Compound, Symmetry, Case, Functional, Remark, Formation energy E_f [eV]
HfSn4S9Se, -, "neutral point defect V_S (site 9 of 9) in a sheet, 30-atom cell, from the pure elements", PET-OMAD-S (machine-learned potential), -, 1.77
ordered Sn0.1875Ge0.8125, Cm, "neutral point defect V_Sn (site 3 of 3), 48-atom cell, Sn-rich", MACE-MPA-0 (machine-learned potential), doubtful: a label or description may not fit the structure that was computed, 0.97
InGa7N7As, Pm, "neutral point defect V_N (site 3 of 7), 32-atom cell, from the pure elements", SevenNet-0 (machine-learned potential), doubtful: it relaxed to a cell whose proportions differ from the given one's by over 8%, 1.93
Ca3YHf2As6, C2/m, "neutral point defect V_Hf, 36-atom cell, from the pure elements", PET-MAD-S 1.6 (machine-learned potential), -, 6.97
TaPt3Se8, P-3m1, "neutral Se vacancy (site 2 of 4), 36-atom cell, from the pure elements", rVV10, -, 1.62
Ca2Au3Ga4Al, P-4m2, "neutral point defect V_Ca, 30-atom cell, from the pure elements", BEEF-vdW, doubtful: it includes the strain energy of another functional's geometry, 2.75
Ta3Mo2Cr3N4, P4mm, "neutral point defect V_Mo (site 1 of 2), 48-atom cell, from the pure elements", DFT-r2SCAN, doubtful, 3.55
CdZnSeTe, P1, "neutral point defect V_Te (site 1 of 4), 32-atom cell, from the pure elements", PBEsol+D3(BJ), doubtful: it includes the strain energy of another functional's geometry, 3.52